{"compound": "CaPt2GeSi", "space_group": "P4/nmm", "method": "MACE-MPA-0 (machine-learned potential)", "remark": "without LO-TO splitting", "top zone-centre optical mode [1/cm]": 345}
{"compound": "Fe₃MnC₄", "space_group": "Pmm2", "method": "PBEsol", "remark": "without LO-TO splitting", "top zone-centre optical mode [1/cm]": 762}
{"compound": "MnRuSi2", "space_group": "P21", "method": "MACE-MPA-0 (machine-learned potential)", "remark": "without LO-TO splitting", "top zone-centre optical mode [1/cm]": 414}
{"compound": "Cu2CaSiTe4", "space_group": "I-42m", "method": "LDA", "remark": "without LO-TO splitting", "top zone-centre optical mode [1/cm]": 362}
{"compound": "Zr₄N", "space_group": "Pm-3m", "method": "PBEsol", "remark": "without LO-TO splitting", "top zone-centre optical mode [1/cm]": 494}
{"compound": "TiBaAs₂O₈", "space_group": "P-3", "method": "MACE-MPA-0 (machine-learned potential)", "remark": "without LO-TO splitting", "top zone-centre optical mode [1/cm]": 891}
{"compound": "TiGe", "space_group": "Cmmm", "system": "at the lattice parameters of TiSi", "method": "LDA", "remark": "without LO-TO splitting", "top zone-centre optical mode [1/cm]": 320}
{"compound": "SnCo₄Sc₈Sb₃", "space_group": "Cm", "method": "PET-OMat-S (machine-learned potential)", "remark": "without LO-TO splitting", "top zone-centre optical mode [1/cm]": 269}
{"compound": "ReCoSe₄", "space_group": "Cmmm", "method": "PET-OMAD-S (machine-learned potential)", "remark": "without LO-TO splitting", "top zone-centre optical mode [1/cm]": 280}
{"compound": "Ga₅N₃P₂", "space_group": "R3m", "method": "SevenNet-l3i5 (machine-learned potential)", "remark": "without LO-TO splitting", "top zone-centre optical mode [1/cm]": 578}
{"compound": "Mg4SnSiO8", "space_group": "P3m1", "method": "SevenNet-l3i5+D3(BJ) (machine-learned potential)", "remark": "without LO-TO splitting", "top zone-centre optical mode [1/cm]": 884}
{"compound": "Sn₄Ir", "space_group": "P3₁21", "method": "PET-OMat-S (machine-learned potential)", "remark": "without LO-TO splitting", "top zone-centre optical mode [1/cm]": 170}
{"compound": "SnTaS₄", "space_group": "P-6m2", "method": "rev-vdW-DF2", "remark": "without LO-TO splitting", "top zone-centre optical mode [1/cm]": 381}
{"compound": "Li₂N₂C₂SO", "space_group": "Pm", "method": "rev-vdW-DF2", "remark": "without LO-TO splitting", "top zone-centre optical mode [1/cm]": 2242}
{"compound": "Pb₅In₇", "space_group": "Pmm2", "method": "PBEsol", "remark": "without LO-TO splitting", "top zone-centre optical mode [1/cm]": 96}
{"compound": "In₆AgAuNi₄", "space_group": "P2/m", "method": "PET-OMat-S (machine-learned potential)", "remark": "without LO-TO splitting", "top zone-centre optical mode [1/cm]": 230}